DFT results

Within r2SCANh, Ti3O3F6·H2O (Cmm2) (remark: without LO-TO splitting) is found to have a top zone-centre optical mode of 3922 cm⁻¹.